Simulation summary

HSE06+D3(BJ) predicts that the tantalum tungsten vanadium sulfide TaWV2S8 (space group Pmm2) (biaxially strained by +0.8% in the (010) plane) has an atomic volume of 17.3 Å3/atom. CAM-B3LYP+SOC gives HfThCl8 (space group I-4m2) an atomic volume of 25.8 Å3/atom. PET-OMat-S (machine-learned potential) gives the strontium arsenide Sr2As (space group I4/mmm) an atomic volume of 33.6 Å3/atom. DD-r²SCANH gives Ga2TeS (space group P63mc) (at 3 GPa) a computed bandgap energy of 1.44 eV. rVV10 predicts that the niobium tin platinum sulfide NbSnPtS6 (space group P3m1) has a computed bandgap energy of 0.00 eV. hybrid DFT (HSE06) predicts that the hafnium niobium nitride HfNb2N (space group P4/nmm) (biaxially strained by +2% in the (001) plane) has a computed bandgap energy of 0.00 eV. hybrid DFT (HSE06) gives the titanium tin telluride TiSnTe4 (space group P3m1) (biaxially strained by +1.5% in the (0001) plane) an electronic density of states near the Fermi level (within about 0.2 eV) of 0.212 states/eV per atom. DFT (r2SCAN) gives NbSi4C5 (space group I-4) a formation energy of -0.07 eV/atom. PET-OMat-S (machine-learned potential) gives ScIrGa2 intermetallic (space group Cmcm) an atomic volume of 17.1 Å3/atom. DFT (LDA) predicts that the titanium nitride Ti4N (space group Pm-3m) (in the Zr4N lattice) has a net spin moment of 0.00 μ_B/atom. hybrid DFT (HSE06) gives ZnLaAg2 (space group R-3m) a frequency of the lowest Γ-point optical mode (negative values denote imaginary frequencies) of 20.64 cm^-1. hybrid DFT (HSE06) predicts that the lithium strontium antimonide LiSrSb (space group P63/mmc) has a computed bandgap energy of 1.36 eV. PET-MAD-S 1.6 (machine-learned potential) gives Sr3NF3 (space group P21/m) a bulk elastic modulus of 58 GPa. MACE-MPA-0+D3(BJ) (machine-learned potential) gives Te2P2Se (space group R-3m) a Voigt–Reuss–Hill shear modulus of 20.13 GPa, a modulus of elasticity (Hill average) of 51.38 GPa, an elastic constant C11 of 72.17 GPa, an elastic constant C12 of 22.72 GPa, an elastic constant C13 of 24.80 GPa and an elastic constant C33 of 56.83 GPa. rVV10 predicts that Mo2SSe2Te (space group Pm) (+1% biaxial strain in the (001) plane) has a strain energy of 2.464 meV/atom and a ⟨σ∥⟩ (tension positive) of 1.775 GPa. DFT-PBEsol predicts that the hafnium germanide HfGe (space group P21/m) has an atomic volume of 17.8 Å3/atom. DFT (r2SCAN) predicts that Zr2Ni2Sn intermetallic (space group Cmmm) has an electronic density of states near the Fermi level (within about 0.2 eV) of 0.578 states/eV per atom, a Voigt–Reuss–Hill shear modulus of 61.15 GPa, a modulus of elasticity (Hill average) of 158.3 GPa, an isotropic Poisson ratio (VRH) of 0.295, a polycrystalline P-wave velocity of 5.151 km/s and an isotropic aggregate VS of 2.779 km/s. DFT-PBEsol predicts that the lithium zirconium sulfide Li4ZrS4 (space group I-42m) has a frequency of the lowest Γ-point optical mode (negative values denote imaginary frequencies) of 112.8 cm^-1. r²SCAN+rVV10 gives WSn3S6Te2 (space group P3m1) (on the lattice of WMo3S6Te2) (remark: doubtful) an electronic density of states near the Fermi level (within about 0.4 eV) of 0.271 states/eV per atom. hybrid DFT (HSE06) predicts that VNiGa2 intermetallic (space group P4/mmm) has a ΘD (elastic) of 432.4 K. DFT (r2SCAN) predicts that the barium hafnium tin oxide Ba3Hf2SnO9 (space group P-3m1) has a frequency of the lowest Γ-point optical mode (negative values denote imaginary frequencies) of 94.79 cm^-1, an average lattice thermal conductivity at 300 K of 7.667 W/(m K), a phonon thermal conductivity perpendicular to the c-axis at 300 K of 7.795 W/(m K), a lattice contribution to the c-axis thermal conductivity at 300 K of 7.412 W/(m K) and an average lattice thermal conductivity of the isotopically pure crystal at 300 K of 7.712 W/(m K). r²SCAN+rVV10 predicts that Mo2WSTe5 (space group Cm) has a formation energy of -0.35 eV/atom. DFT-PBEsol predicts that CaSr3S3O (space group P4/mmm) has a formation energy of -2.19 eV/atom. DFT (LDA) gives the titanium molybdenum aluminum nitride Ti2MoAlN2 (space group Imm2) (at p = 16 GPa) an atomic volume of 10.8 Å3/atom.